Task: estimate the DFT (LDA) result for Sn3Ge4 (tin germanide) (R-3m).
Answer: density of states within about 0.4 eV of the Fermi energy 0.075 states/eV per atom

Task: estimate the vdW-DF3-opt2 result for AuSn2Sb (gold tin antimonide) (C2/m).
Answer: density of states within about 0.4 eV of the Fermi energy 0.456 states/eV per atom